Simulation summary

α-cristobalite SiO2(101) surface with 4.9 single silanol groups/nm², reaction O-GeF3* + H2O → O-GeF2(OH)* + HF (co-reactant's ligand exchange; following O-H* + GeF4 → O-GeF3* + HF; the grafted Ge is bonded to one O of the surface), simulation cell of area 1.63 nm²
functional: transition-state theory on RPBE//r2SCAN+rVV10
remark: r2SCAN+rVV10 missed its lab check on barriers; a higher saddle may lie on the way
log10 of the reaction rate per free site (s⁻¹) from the gas phase at 1 Torr and 100 °C: -3.5
log10 of the reaction rate per free site (s⁻¹) from the gas phase at 1 Torr and 200 °C: -2.8
log10 of the reaction rate per free site (s⁻¹) from the gas phase at 1 Torr and 300 °C: -2.3
log10 of the reaction rate per free site (s⁻¹) from the gas phase at 1 Torr and 400 °C: -1.9